Calculated properties

Experimentally, undoped Cu2CdSiS4 (orthorhombic, Pmn21) has a band gap of 2.45 eV. Calculations on a germanium dopant on a sulfur site (Ge(S)) (site 3 of 3) in wurtz-stannite Cu₂CdSiS₄ (12.5% Ge) with GGA-PBEsol yield a computed widest gap near the Fermi level of 0.453 eV and a computed gap between filled and empty levels of 0.137 eV.
With SevenNet-0 (machine-learned potential), we obtain for a neutral Sr vacancy in SrAuO2 (C2/m) (24-atom cell, from the pure elements) a defect formation energy of 6.1 eV.
Calculations on NbVMo₂B₄ (Amm2, No. 38) with r²SCAN yield an energy of formation of -0.7 eV/atom.
With r²SCAN, we obtain for RuNiCu (P3m1, No. 156) a lattice constant a of 2.589 Å and a lattice constant c of 6.221 Å.
With SOGGA, we obtain for a tantalum dopant on a zirconium site (Ta(Zr)) in ZrPdNiSn (F-43m, No. 216) (1 in 8) (remark: doubtful: it includes the strain energy of another functional's geometry) a substitution energy of 1.4 eV.
Calculations on a film with its surfaces parallel to the (001) planes of SrZn (about 12 Å thick, with Cd for the outermost Zn) with HSE yield a density of states within about 0.2 eV of the Fermi level of 0.695 states/eV per atom.
With GGA-PBEsol, we obtain for Zr₆CN₃ (C2, No. 5) an energy of formation of -1.4 eV/atom.
Calculations on the (001) surface of α-CsReO4 (I41/amd) (14.7 Å film) with TPSS yield an electron affinity of 3.1 eV.
With GGA-PBEsol, we obtain for Hf₂Ti₂P₅ (C2/m, No. 12) a density of states within about 0.4 eV of the Fermi level of 0.399 states/eV per atom and an energy of mixing from Ti4P5 and Hf4P5 in the I4/m structure of 24.95 meV/atom.
With GGA-PBEsol, we obtain for a BaHgAsF(100) slab (P4/nmm, No. 129) (6.7 Å film) a surface energy of 0.6 J/m2.
Calculations on Mg₈Zn₂S₈TeSe (Cm, No. 8) with r²SCAN yield a volume of 23 Å³/atom.
With HSE, we obtain for a HfZrN₂(11-20) slab (P6₃/mmc, No. 194) (7.9 Å film) a computed band gap of 0.0 eV.
Calculations on the (010) surface of MgCd2STe2 (Cm) (4.4 Å film) with r2SCAN+D3(BJ)-ATM yield an electron affinity of 3.2 eV.
With SevenNet-l3i5 (machine-learned potential), we obtain for a rhenium dopant on a ruthenium site (Re(Ru)) in double perovskite NaLa₂RuO₆ (1 in 4) (remark: not the ground state) a substitution energy of -2.5 eV.
With PET-OMat-S (machine-learned potential), we obtain for a Ba₂Au₂Sn(010) slab (Immm, No. 71) (12.8 Å film) a surface energy of 0.4 J/m2.
Calculations on Al₂PSb (Pmc2₁, No. 26) with HSE yield a computed widest gap near the Fermi level of 1.436 eV and a computed gap between filled and empty levels of 1.436 eV.
Calculations on B₆N₃P₂As (P3m1, No. 156) with GFN1-xTB (tight binding) yield a density of states within about 0.4 eV of the Fermi level of 0.009 states/eV per atom.
With PET-MAD-S 1.6 (machine-learned potential), we obtain for a neutral tantalum vacancy (V(Ta)) (site 1 of 2) in Ta₂Mo₃CrC₆ (P3m1, No. 156) (48-atom cell, from the pure elements) a defect formation energy of 4.8 eV.
Calculations on CoPdNi₄B₂ (Pm, No. 6) with SevenNet-l3i5 (machine-learned potential) yield a volume of 10 Å³/atom.
With r²SCAN, we obtain for a beryllium dopant on a boron site (Be(B)) in Mg₃BN₃ (P4/mmm, No. 123) (1 in 8) a lattice constant a of 3.080 Å, a lattice constant c of 7.853 Å, a mean distance from the doped site to its 2 nearest neighbours of 1.516 Å and a change in volume per atom of -0.165 %.
Calculations on RbK₄CuSb₂ (R-3m, No. 166) with r²SCAN yield a lattice constant a of 5.970 Å and a lattice constant c of 28.31 Å.
Calculations on Al₆Sb₅As (P-62m, No. 189) with HSE yield a density of states within about 0.4 eV of the Fermi level of 0.278 states/eV per atom.
With HSE, we obtain for the (110) surface of CsCl2 (I4/mmm) (10.0 Å film) a computed smallest direct gap of 4.024 eV.
Calculations on ScAgGe (P-62m, No. 189) with TM (remark: doubtful: it includes the strain energy of another functional's geometry) yield an energy of formation of -0.6 eV/atom.
Calculations on a RuRh(10-10) slab (P-3m1, No. 164) (9.3 Å film) with HISS (remark: doubtful: it includes the strain energy of another functional's geometry) yield a surface energy of 2.8 J/m2.
With DFT-LDA, we obtain for a HfSnO₄(001) slab (P2/c, No. 13) (10.5 Å film) an electron affinity of 4.7 eV.
Calculations on Hf10NiPd (C2/m) with r²SCAN yield a density of states within about 0.4 eV of the Fermi level of 1.073 states/eV per atom.
Calculations on Sn substituting for As in Na3AlAs2 (Ibam) (1 in 16) with PET-OMat-S (machine-learned potential) yield a substitution energy of 1.8 eV.
With SOGGA, we obtain for BaPt₄Al₆ (P-6m2, No. 187) a density of states within about 0.4 eV of the Fermi level of 0.368 states/eV per atom.
With GGA-PBEsol, we obtain for HfTeH2 (R3m) a volume of 13 Å³/atom.
With HSE, we obtain for Mo substituting for Nb in Nb3S4 (P63/m) (1 in 12) a density of states within about 0.4 eV of the Fermi level of 0.250 states/eV per atom.
With GGA-PBEsol, we obtain for Sr₂Pd₂Ga (Fdd2, No. 43) (remark: without LO-TO splitting) a top optical phonon of 222 cm-1.